DFT results

Within DFT-PBEsol, neutral Ir_V in VMnIr2 [P4/mmm] (32-atom cell) (remark: doubtful) is found to have a density of states N(E) averaged over approximately E_F ± 0.4 eV of 0.854 states/eV per atom, a spin polarisation in the vicinity of the Fermi level of -15.10 %, a total magnetic moment per cell of 10.69 Bohr magnetons and a maximum site-projected spin moment of 2.020 Bohr magnetons.
Within DFT-HSE06, a neutral Ru vacancy in Mo5RuPtAl [Pmm2] (32-atom cell) is found to have a density of states N(E) averaged over approximately E_F ± 0.4 eV of 0.473 states/eV per atom.
Neutral H_i in HfIrCu4 [F-43m] (24-atom cell) was studied in DFT-HSE06, where its density of states N(E) averaged over approximately E_F ± 0.4 eV equals 0.440 states/eV per atom.
Cu_Co (6-fold site) in Co2Al5 [P6_3/mmc] (1 in 8) was studied in r2SCAN-L, where its density of states N(E) averaged over approximately E_F ± 0.4 eV equals 0.303 states/eV per atom.
Neutral Zn_V in V2Ir3Zn [P4/mmm] (24-atom cell) was studied in optB88-vdW, where its density of states N(E) averaged over approximately E_F ± 0.4 eV equals 0.743 states/eV per atom.
Within DFT-PBEsol, Bi_Se (next to 1 Au and 3 Ni) in AuNi5Se8 [I-4m2] (1 in 16) is found to have a density of states N(E) averaged over approximately E_F ± 0.4 eV of 0.603 states/eV per atom.
NiSiP2 [P-4m2] was studied in SOGGA, where its density of states N(E) averaged over approximately E_F ± 0.4 eV equals 0.412 states/eV per atom.
Neutral V_Cu (next to 8 Al and 2 Ir) in RuIrCu2Al8 [P422] (48-atom cell) was studied in DFT-HSE06, where its density of states N(E) averaged over approximately E_F ± 0.4 eV equals 0.355 states/eV per atom.
Neutral H_i in PtAgCu3 [I4mm] (25-atom cell) was studied in AM05 (remark: doubtful), where its density of states N(E) averaged over approximately E_F ± 0.4 eV equals 0.368 states/eV per atom.
Within DFT-HSE06, C substituting for Se in Zr3Se2 [I4/mmm] (3.85% C) is found to have a density of states N(E) averaged over approximately E_F ± 0.4 eV of 0.318 states/eV per atom.
Within DFT-PBEsol, Al substituting for Sn in YNiSn [P31m] (1 in 9) is found to have a density of states N(E) averaged over approximately E_F ± 0.4 eV of 0.491 states/eV per atom.
Within DFT-r2SCAN, SrRh4Ga6 [P-6m2] is found to have a density of states N(E) averaged over approximately E_F ± 0.4 eV of 0.406 states/eV per atom.
A neutral Se interstitial in Y4TeSe2 [R-3m] (28-atom cell) was studied in DFT-PBEsol, where its density of states N(E) averaged over approximately E_F ± 0.4 eV equals 0.474 states/eV per atom.
Within SCAN, ZrTi2TaGe2 [P4mm] is found to have a density of states N(E) averaged over approximately E_F ± 0.4 eV of 0.679 states/eV per atom.
TiTa4Mo [P-1] was studied in DFT (LDA), where its density of states N(E) averaged over approximately E_F ± 0.4 eV equals 1.181 states/eV per atom.
Within DFT-r2SCAN, Ag_Pt (next to 8 Nb and 4 Pt) in Nb2Pt3 [C2/m] (1 in 21) is found to have a density of states N(E) averaged over approximately E_F ± 0.4 eV of 0.600 states/eV per atom.
Pb substituting for Ge (next to 5 Ni and 4 Pt) in PtNi3Ge2 [P4mm] (1 in 8) was studied in GAM, where its density of states N(E) averaged over approximately E_F ± 0.4 eV equals 0.322 states/eV per atom.
Ti_Sn in Sc3SnO [C2/m] (1 in 6) was studied in DFT-PBEsol, where its density of states N(E) averaged over approximately E_F ± 0.4 eV equals 0.788 states/eV per atom.
A neutral Pd-on-Sr antisite in SrPd4In [F-43m] (24-atom cell) was studied in r2SCAN+rVV10 (remark: doubtful), where its density of states N(E) averaged over approximately E_F ± 0.4 eV equals 0.626 states/eV per atom.
Within LAK, TaV3Ga2C2 [P3m1] is found to have a density of states N(E) averaged over approximately E_F ± 0.4 eV of 0.518 states/eV per atom.
In substituting for Ti in AgMnTiS4 [Imma] (1 in 4) was studied in DFT-HSE06, where its density of states N(E) averaged over approximately E_F ± 0.4 eV equals 0.182 states/eV per atom, its spin polarisation in the vicinity of the Fermi level equals -30.46 %, its total magnetic moment per cell equals 0.939 Bohr magnetons and its maximum site-projected spin moment equals 3.973 Bohr magnetons.
Neutral V_Ca in CaMg2La [Fm-3m] (32-atom cell) was studied in DFT-HSE06, where its density of states N(E) averaged over approximately E_F ± 0.4 eV equals 0.708 states/eV per atom.
Within DFT-HSE06, P_N (3-fold site) in BaHf3N4 [P6_3/mmc] (1 in 24) is found to have a density of states N(E) averaged over approximately E_F ± 0.4 eV of 0.229 states/eV per atom.
Neutral Hf_Al (site 2 of 3) in HfRh6Al5 [C2/m] (36-atom cell) was studied in optB86b-vdW, where its density of states N(E) averaged over approximately E_F ± 0.4 eV equals 0.440 states/eV per atom.
Sb_Si (site 5 of 5) in Nb3Si5C8 [P3m1] (6.67% Sb) was studied in DFT-PBEsol, where its density of states N(E) averaged over approximately E_F ± 0.4 eV equals 0.350 states/eV per atom.
Within DFT-PBEsol, SrCaCoMoO6 [I-4] is found to have a density of states N(E) averaged over approximately E_F ± 0.4 eV of 0.354 states/eV per atom and a maximum site-projected spin moment of 2.556 Bohr magnetons.
Within LAK, NbWGeSi3 [P4mm] is found to have a density of states N(E) averaged over approximately E_F ± 0.4 eV of 0.223 states/eV per atom.
Within HISS, Sb_Rh in NbRh [P4/mmm] (1 in 16) is found to have a density of states N(E) averaged over approximately E_F ± 0.4 eV of 0.569 states/eV per atom.
Y3Ru2Au [P4/mmm] was studied in r2SCAN+SOC, where its density of states N(E) averaged over approximately E_F ± 0.4 eV equals 0.471 states/eV per atom.
Within DFT-r2SCAN, Ga_Zn in Mg5Ag5Zn2 [C2/m] (1 in 6) is found to have a density of states N(E) averaged over approximately E_F ± 0.4 eV of 0.284 states/eV per atom.
Neutral La_Rh (site 2 of 3) in La2Rh4AgSb3 [P-4m2] (30-atom cell) was studied in r2SCAN+SOC (remark: doubtful: the average over energy may be far from the value at the Fermi level itself, and can even change the other way), where its density of states N(E) averaged over approximately E_F ± 0.4 eV equals 0.519 states/eV per atom.
Hf6PdAs2 [P31m] was studied in DFT-HSE06, where its density of states N(E) averaged over approximately E_F ± 0.4 eV equals 0.438 states/eV per atom.